DFT results

crystal  case  functional  remark  activation energy of the defect's diffusivity (charge +2, 100 to 400 °C) [eV]  log10 of the diffusivity's Arrhenius prefactor in cm²/s (charge +2, 100 to 400 °C)
oxygen vacancy in amorphous indium–zinc oxide (In:Zn atomic ratio 1:3)  sample #5, 153 atoms  r2SCAN + transition-state theory  a learned potential made the glass; not checked against measurements  1.07  -0.7